Computed values

formula, space group, functional, surface energy γ [J/m²]
SrGe8O2(01-11) surface, P-3m1, DFT-r2SCAN, 1.03
Mo2Tc(110) surface, P42/mmc, r2SCAN+rVV10, 3.57